Computed values

film of TiO2(100) [P4_2/mnm] on PbZrO3(011) by r²SCAN+rVV10 -> work of separation 1.00 J m-2, shortest film–substrate distance 1.75 Å, potential step due to the interface dipole 0.905 eV